Computed values

Formula & Space group & Functional & Result \\
\hline
orthorhombic AmCm3V4O16 & C222 & r²SCAN & Am 6d electron count per atom (filled states) 1.1; mean energy of the filled americium 6d states measured from the valence band edge -4.60 eV; Am 5f electron count per atom (filled states) 6.1; mean energy of the filled americium 5f states measured from the valence band edge -0.58 eV; Cm 6d electron count per atom (filled states) 1.1; mean energy of filled Cm 6d states referenced to the top of the valence band -4.54 eV \\
triclinic BiCdSb & P-1 & r2SCAN+rVV10 & Cd 4d electron count per atom (filled states) 10; occupied Cd 4d band centre relative to E_F -9.17 eV; Bi 6s electron count per atom (filled states) 1.9; occupied Bi 6s band centre relative to E_F -10.97 eV; Bi 6p electron count per atom (filled states) 3.3; occupied Bi 6p band centre relative to E_F -2.79 eV \\
cubic FeY3Sr & Pm-3m & r²SCAN & Y 4d electron count per atom (filled states) 2.1; occupied Y 4d band centre relative to E_F -1.28 eV; Fe 3d electron count per atom (filled states) 7.0; occupied Fe 3d band centre relative to E_F -1.65 eV \\
trigonal InMgBiBr6 & P-31c & r2SCAN+rVV10 & Bi 6s electron count per atom (filled states) 2.0; mean energy of the filled bismuth 6s states measured from the valence band edge -10.23 eV; Bi 6p electron count per atom (filled states) 2.0; In 5s electron count per atom (filled states) 1.9; mean energy of the filled indium 5s states measured from the valence band edge -2.19 eV; In 5p electron count per atom (filled states) 0.8 \\
orthorhombic EuSeO3Cl & Pnma & r²SCAN & Cl 3p electron count per atom (filled states) 5.5; mean energy of the filled chlorine 3p states measured from the valence band edge -1.25 eV; O 2p electron count per atom (filled states) 4.8; mean energy of the filled oxygen 2p states measured from the valence band edge -2.41 eV \\
monoclinic PtRhAc4Br2 & P2/m & r2SCAN+rVV10 & Ac 6d electron count per atom (filled states) 2.0; occupied Ac 6d band centre relative to E_F -2.64 eV; Ac 5f electron count per atom (filled states) 0.3; occupied Ac 5f band centre relative to E_F -3.07 eV; Rh 4d electron count per atom (filled states) 8.3; occupied Rh 4d band centre relative to E_F -2.80 eV \\
monoclinic Cu2Pd8Sc & C2/m & r²SCAN & Sc 3d electron count per atom (filled states) 1.6; occupied Sc 3d band centre relative to E_F -2.73 eV; Pd 4d electron count per atom (filled states) 9.4; occupied Pd 4d band centre relative to E_F -2.59 eV; Cu 3d electron count per atom (filled states) 9.8; occupied Cu 3d band centre relative to E_F -2.05 eV \\
monoclinic CoY2PbO6 & P21/c & r2SCAN+U & Co 3d electron count per atom (filled states) 7.2; mean energy of the filled cobalt 3d states measured from the valence band edge -2.58 eV; O 2p electron count per atom (filled states) 5.0; mean energy of the filled oxygen 2p states measured from the valence band edge -2.71 eV \\